First-principles data

1. scheelite-type ZrSiO4, -2% biaxial strain in the (100) plane: GGA-PBEsol (remark: doubtful) me* 3.50 m_e
2. Sc3AlN4 [Pm], +3% uniaxial strain along [100], other dimensions held: GGA-PBE harmonic mean of the directional hole effective masses 0.470 m_e, E_strain 5.762 meV/atom, σ_uniaxial (tensile > 0) 4.642 GPa
3. L11 NiCu: WC Fermi velocity averaged over the Fermi surface 3.620 10⁵ m/s
4. WMoSe2Te2 [P-6m2], -0.75% biaxial strain in the (0001) plane: B3PW91 computed lowest direct bandgap 1.247 eV
5. VReS3Te [P3m1], on the lattice of MoReS3Te: PBE+D3(BJ) mean NN distance 2.420 Å, avg. NN distance at the V site (6 neighbors) 2.506 Å
6. ReO3-type WO3, -0.75% biaxial strain in the (110) plane: GW (G0W0@PBE) computed lowest direct bandgap 2.037 eV; vs observed: unstrained WO3 (P21/c): smallest direct gap = 3.5 eV (direct optical gap, photoelectrochemical)
7. Ba2HfSnTe6 [P-3m1], at 3 GPa: optB86b-vdW computed energy band gap 0.00 eV
8. InGaAsSb [P3m1], +1% biaxial strain in the (0001) plane: PET-MAD-S 1.6 (machine-learned potential) mean atomic volume 29.2 Å³/atom
9. Ti4Fe2B [Fd-3m]: GGA-PBE lattice constant a 11.55 Å
10. Sc2BiFeO6 [R3], +4.5% biaxial strain in the (11-20) plane, other dimensions held: PET-OMat-S (machine-learned potential) E_strain 43.65 meV/atom, average in-plane normal stress (+ tensile, − compressive) 10.91 GPa
11. Sr2TiRuO6 [I4/m]: MACE-MPA-0 (machine-learned potential) formation energy -2.62 eV per atom
12. NaInF4 [R-3m]: GGA-PBE (remark: doubtful) harmonic mean of the directional hole effective masses 4.934 m_e